Simulation summary

* alpha-quartz SiO2, (0001) face, d_slab = 7.4 Å: Vashishta (force field) surface energy per unit area 0.3 J m⁻²; vs experimental value: SiO2 (quartz, P3121): mean surface energy = 0.78 J/m² (powder)
* Cl5 K3 Na2 (Immm, orthorhombic), (010) face, d_slab = 9.1 Å: DFT (PBEsol) surface energy per unit area 0.1 J m⁻²
* Co1 Mn1 (P-6m2, hexagonal), (11-20) face, d_slab = 4.9 Å: PET-OMat-S (machine-learned potential) surface energy per unit area 2.8 J m⁻²
* Br1 Mn1 P1 (Pca21, orthorhombic), (100) face, d_slab = 11.7 Å: DFT-LDA (remark: not the ground state; doubtful: it includes the strain energy of another functional's geometry) surface energy per unit area 0.5 J m⁻²
* O2 Zr1 (Pnma, orthorhombic), (001) face, d_slab = 4.8 Å: r2SCAN meta-GGA surface energy per unit area 0.9 J m⁻²; vs experimental value: O2 Zr1 (monoclinic, P21/c): mean surface energy = 2.9 J/m² (surface enthalpy, hydrated surface, averaged over facets, calorimetry on nanoparticles)
* Mg1 W1 (Cmmm, orthorhombic), (100) face, d_slab = 6.7 Å: DFT-LDA (remark: doubtful: it includes the strain energy of another functional's geometry) surface energy per unit area 2.2 J m⁻²
* Al1 Ga2 Li3 S3 Se3 (Cm, monoclinic), (010) face, d_slab = 5.5 Å: MACE-MPA-0 (machine-learned potential) surface energy per unit area 0.4 J m⁻²
* wurtzite GaAs, (10-10) face, d_slab = 7.0 Å: r2SCAN meta-GGA surface energy per unit area 0.6 J m⁻²; vs experimental value: GaAs (F-43m): surface energy = 0.76 J/m² ((110) face, fracture surface energy)
* Al1 In1 O3 (C2/m, monoclinic), (100) face, d_slab = 12.6 Å: DFT (PBE) (remark: doubtful: it includes the strain energy of another functional's geometry) surface energy per unit area 0.4 J m⁻²
* FeSi-type RuSi, (001) face, d_slab = 7.0 Å: DFT (PBEsol) surface energy per unit area 2.4 J m⁻²
* Al1 As3 Ga2 (P3m1, trigonal), (11-20) face, d_slab = 8.0 Å: DFT (PBEsol) surface energy per unit area 0.7 J m⁻²
* As1 Ga2 N1 (P3m1, trigonal), (11-20) face, d_slab = 5.4 Å: DFT (PBEsol) surface energy per unit area 0.5 J m⁻²
* Cd2 S1 Se1 (P3m1, trigonal), (11-20) face, d_slab = 8.6 Å: PBE+D3(BJ) surface energy per unit area 0.5 J m⁻²
* Co2 Si2 Ta1 Ti1 (Pmn21, orthorhombic), (100) face, d_slab = 3.6 Å: DFT (PBE) (remark: doubtful: it includes the strain energy of another functional's geometry) surface energy per unit area 2.3 J m⁻²
* In (I4/mmm), (001) surface, 13.7 Å film: CHGNet 0.3.0 (machine-learned potential) surface energy per unit area 0.1 J m⁻²; vs experimental value: In (I4/mmm): mean surface energy = 0.63 J/m² (generally measured just below melting point)
* CsCl-type RhAl, (110) face, d_slab = 12.7 Å: PET-OMAD-S (machine-learned potential) surface energy per unit area 1.9 J m⁻²
* Sc1 Zn2 (I41/amd, tetragonal), (001) face, d_slab = 5.9 Å: PET-OMat-S (machine-learned potential) surface energy per unit area 0.8 J m⁻²
* rutile GeO2 (P42/mnm), (100) surface, 8.8 Å film: PET-OMat-S (machine-learned potential) surface energy per unit area 0.8 J m⁻²
* Ge2 Ir1 Pd1 (Pmc21, orthorhombic), (010) face, d_slab = 18.6 Å: PET-OMat-S (machine-learned potential) surface energy per unit area 1.3 J m⁻²
* ferroelectric NaNO2, (010) face, d_slab = 5.4 Å: LAK (remark: doubtful: it includes the strain energy of another functional's geometry) surface energy per unit area 0.5 J m⁻²
* Mo1 Ta1 W1 (I4mm, tetragonal), (110) face, d_slab = 6.7 Å: MACE-MPA-0 (machine-learned potential) surface energy per unit area 3.0 J m⁻²
* zinc-blende AlP, (110) face, d_slab = 7.7 Å: PET-MAD-S 1.6 (machine-learned potential) surface energy per unit area 1.0 J m⁻²
* Al2 Ga1 In1 P4 (R3m, rhombohedral), (11-20) face, d_slab = 5.9 Å: DFT (PBEsol) surface energy per unit area 0.9 J m⁻²
* MgSiAs2 (P3m1), (11-20) surface, 10.1 Å film: PBEsol+D3(BJ) (remark: doubtful: it includes the strain energy of another functional's geometry) surface energy per unit area 0.6 J m⁻²
* fcc La (Fm-3m), (111) surface, 11.8 Å film: DFT (PBEsol) surface energy per unit area 0.8 J m⁻²
* Bi1 Sb1 Se1 Te2 (Cm, monoclinic), (010) face, d_slab = 8.5 Å: DFT (PBEsol) surface energy per unit area 0.4 J m⁻²
* CrAu4 (I4/m), (110) surface, 4.6 Å film: PW91 (remark: doubtful: it includes the strain energy of another functional's geometry) surface energy per unit area 0.9 J m⁻²
* Cu1 P3 Si2 (P3m1, trigonal), (11-20) face, d_slab = 5.6 Å: DFT (PBE) surface energy per unit area 0.5 J m⁻²
* HfZrSe4 (R-3m), (11-20) surface, 5.0 Å film: DFT (PBEsol) surface energy per unit area 0.0 J m⁻²
* Mo1 N2 Ti3 (Imm2, orthorhombic), (100) face, d_slab = 8.3 Å: DFT-LDA (remark: doubtful: it includes the strain energy of another functional's geometry) surface energy per unit area 2.4 J m⁻²
* Ag2 Cu1 Sn1 (P21/m, monoclinic), (010) face, d_slab = 6.9 Å: DFT (PBE) (remark: doubtful: it includes the strain energy of another functional's geometry) surface energy per unit area 0.7 J m⁻²
* Cl2 K1 Rb1 (P4/mmm, tetragonal), (110) face, d_slab = 9.8 Å: r2SCAN+SOC (remark: doubtful: it includes the strain energy of another functional's geometry) surface energy per unit area 0.1 J m⁻²